compound; space group; method; σ_abs/V for a small spherical nanoparticle in water at λ = 400–700 nm [μm²/μm³]; σ_abs/V for a small spherical nanoparticle in water at λ = 700–1350 nm [μm²/μm³]
cubic PtAsSe; P213, cubic; r²SCAN; 11; 10
orthorhombic Sn2GeSe3; Immm, orthorhombic; r2SCAN+rVV10; 7.8; 2.0
Mg4Pt3Ag; R-3m; r²SCAN; 21; 2.8
tetragonal MgHf2Ir2; P4/mbm, tetragonal; r²SCAN; 13; 7.9
tetragonal Ta3WMn2; P4/mmm, tetragonal; r²SCAN; 9.0; 3.8
monoclinic BaAg2In2; C2/c, monoclinic; r²SCAN; 24; 5.8
monoclinic Pd6Cu2In; C2/m, monoclinic; r²SCAN; 19; 3.8
rhombohedral ScAg2Ga2; R-3m, rhombohedral; r²SCAN; 16; 4.5
hexagonal LaAl3Ge2; P63/mmc, hexagonal; r²SCAN; 9.7; 3.1
tetragonal Sc2IrGa8; P4/mmm, tetragonal; r²SCAN; 12; 4.4
rhombohedral La8As3Se4S; R-3m, rhombohedral; r2SCAN+rVV10; 10; 27
tetragonal SrLa2MgRh; P4/mmm, tetragonal; r²SCAN; 28; 6.6
La2ZnSi3; Fmmm; r²SCAN; 16; 5.6
orthorhombic Cu2NiSn; Pmmn, orthorhombic; r²SCAN; 19; 5.5
monoclinic Y4Ni3C5; C2/m, monoclinic; r²SCAN; 22; 6.6
hexagonal CuNiO2; P63/mmc, hexagonal; r2SCAN+U; 18; 19